Computed values

- rhombohedral HfLa2MgO6 (No. 148): r2SCAN-L mh* (harmonic average over directions) 1.156 m₀
- tetragonal SnAlMg6 (No. 123): r2SCAN formation energy -0.06 eV/atom
- trigonal LuLa2O3 (No. 164): WC+SOC average DOS within approximately ±0.2 eV of the Fermi level 0.475 states/eV per atom
- ZnO2 (Pa-3), -0.5% biaxial strain in the (110) plane: PBEsol static dielectric constant κ 10.4